PdTa [P4/nmm], -1.6% uniaxial strain along [100]
functional: HISS
lowest optical phonon at the zone centre (negative if imaginary): 142.5 cm⁻¹

YLiTe$_{2}$ [R3m]
functional: rVV10
volume: 36.9 Å³/atom

GaAsO3 [R3m]
functional: PET-MAD-S 1.6 (machine-learned potential)
lowest optical phonon at the zone centre (negative if imaginary): 210.5 cm⁻¹

CdZnMg$_{2}$Te$_{4}$ [I$\bar{4}$]
functional: MACE-MPA-0 (machine-learned potential)
elastic constant C44: 19.57 GPa
Poisson's ratio (Hill average): 0.333
longitudinal speed of sound in a polycrystal: 3.468 km/s
transverse speed of sound in a polycrystal: 1.735 km/s
elastic Debye temperature: 179.1 K